Calculated properties

[r²SCAN] monoclinic Ca₃Ce₂UN₆ [No. 12]: 5f-projected electron count per U site in the occupied bands = 2.6, centre of gravity of the occupied U 5f states with respect to the Fermi energy = -1.77 eV, 2p-projected electron count per N site in the occupied bands = 4.1, centre of gravity of the occupied N 2p states with respect to the Fermi energy = -2.86 eV
[r²SCAN] orthorhombic ordered Ba₁.₅Sr₁.₅Au₂ [No. 38]: average Bader volume of Ba = 31.1 Å3, average Bader volume of Sr = 29.5 Å3, average Bader volume of Au = 42.2 Å3
[r²SCAN] UOs4B4 [I41/acd]: DOS(E_F) = 0.14 per eV per atom
[r²SCAN+rVV10] rhombohedral Ra₄CaS₅ [No. 166]: formation energy relative to the convex hull = 51 meV atom⁻¹, cohesive energy E_c = 4.71 eV atom⁻¹, density ρ = 5.57 g/cc, formation energy with SOC = -2.278 eV atom⁻¹
[r²SCAN] monoclinic Ag₂AuZn₈ [No. 12]: ρλ figure of merit along the worst transport axis = 16.7 ×10⁻¹⁶ Ω m²
[HSE] rhombohedral SrZrO₃ [No. 148]: computed band-gap energy = 6.33 eV
[r²SCAN+U] orthorhombic CeZr₂MoO₈ [No. 65]: magnetization M = 0.00 μB per atom
[r²SCAN] orthorhombic Pd₃Ag₃Au₂ [No. 47]: Im ε_inter at ħω = 0.5 eV = 32, Im ε_inter at ħω = 0.75 eV = 21, Im ε_inter at ħω = 1 eV = 20, Im ε_inter at ħω = 1.25 eV = 18, Im ε_inter at ħω = 1.5 eV = 16, Im ε_inter at ħω = 2 eV = 14
[r²SCAN+rVV10 shifted to the HSE06 gap] tetragonal CoIn₂Te₄ [No. 121]: n_o(589 nm) = 3.83, refractive index n in the crystallographic c direction at λ = 589 nm = 4.22
[r²SCAN + SOC] monoclinic CsK₂TlI₄ [No. 10]: SOC-induced valence-band spin splitting = 0.00 meV, spin-splitting parameter α of the valence band = 0.00 eV Å, conduction-band spin splitting = 0.00 meV, k-linear conduction-band spin-splitting coefficient = 0.00 eV Å
[r²SCAN+rVV10] cubic Ba₆Ge₂ON [No. 225]: modulus of elasticity in shear = 24.3 GPa, modulus of elasticity = 61.2 GPa, Poisson coefficient = 0.26, density ρ = 5.32 g/cc, bulk modulus −V(∂P/∂V) = 42.1 GPa, universal elastic anisotropy index = 0.13
[r²SCAN] Sr2CaMoO6 [Pmmn]: conduction-band density-of-states effective mass = 2.4 mₑ, conduction-band effective DOS at 300 K = 9.6e+19 per cm³, E_CB2 − E_CB1 = 0.00 eV, m_h = 1.8 mₑ, hole DOS effective mass = 3.0 mₑ, VB effective density of states at 300 K = 1.3e+20 per cm³